When a W atom (in Cl4W; bonded to 4 Cl, and to 2 O of the surface) of the adsorbed product of the step O-H* + O-WCl5* → (O)2WCl4* + HCl (earlier: WCl6 binds at O-H and loses Cl as HCl) on amorphous SiO2 surface with OH at an areal density of 4.1 nm⁻² (θ = 0.69 nm⁻²) is calculated with r2SCAN ΔSCF on r2SCAN+rVV10 geometries (remark: not checked against measurements; one small patch, and a learned potential made the glass; the surface is metastable, as it has a lower form; the product may have lower forms; less sure for a transition metal in a compound), the ΔBE_initial(W 4f7/2) vs. W bonded to 6 Cl in WCl6(g) is -0.12 eV. When a W atom (in F4W; bonded to 4 F, and to 3 Ge of the surface) of the adsorbed product of the step WF5* → WF4* + F* (earlier: WF6 dissociates at its bond to F) on bare Ge(100), with buckled dimers (p(2×2)) (coverage 0.78 per nm²) is calculated with r2SCAN ΔSCF on r2SCAN+rVV10 geometries (remark: not checked against measurements; the product may have lower forms; less sure for a transition metal in a compound), the ΔBE_initial(W 4f7/2) vs. W bonded to 6 F in WF6(g) is -3.15 eV.